DFT (PBE) predicts that P2PtSn3 [P1] (under biaxial strain of -2.4% in the (001) plane) has a calculated band gap of 0.00 eV.
HSE06 hybrid DFT predicts that Na3N (trisodium nitride) [P63/mmc] has a calculated smallest direct gap of 0.154 eV.
GLLB-SC predicts that h-boron nitride (remark: doubtful) has a hole mass (harmonic mean over directions) of 1.136 m_e.
r2SCAN meta-GGA predicts that Ba3HfO9Zr2 [Cmm2] (same cell size and shape as Ba3HfTi2O9) has a mean electron effective mass of 0.47 electron masses.
DFT (PBEsol) gives IrPt [Pm-3m] a volume of 14.9 Å³ per atom.
DFT (PBE) predicts that BCo6HfZr [P4mm] has a density of states within about 0.2 eV of the Fermi level of 0.683 states/eV per atom, a spin polarisation near the Fermi level of -63.81 % and a largest spin moment on one atom of 0.711 μB.
r2SCAN meta-GGA gives HfNb2Mo3N6 [P3m1] (+3% uniaxial strain along [1-100], other dimensions held) a density of states within about 0.4 eV of the Fermi level of 0.406 states/eV per atom, an energy relative to the unstrained cell of 13.84 meV/atom and a uniaxial stress, positive in tension of 13.89 GPa.
vdW-DF gives CInV2 [P63/mmc] (under biaxial strain of +1.5% in the (0001) plane) a density of states within about 0.2 eV of the Fermi level of 0.759 states/eV per atom.
MACE-MPA-0 (machine-learned potential) gives Ba2HfO12Sc4Zr [Pm] (at a pressure of 4 GPa) a volume of 12.7 Å³ per atom.
LDA+U predicts that KCoF3 (potassium trifluorocobaltate(II)) [P4/mmm] has a calculated band gap of 1.94 eV.
PET-MAD-S 1.6 (machine-learned potential) predicts that C2SiTa [R3m] (remark: without LO-TO splitting) has a highest zone-center phonon frequency of 785 cm⁻¹.
GFN1-xTB (tight binding) predicts that Ge3Sn [P-6m2] (under biaxial strain of -1% in the (0001) plane) has an energy relative to the unstrained cell of 1.862 meV/atom and a mean in-plane stress, positive in tension of -1.076 GPa.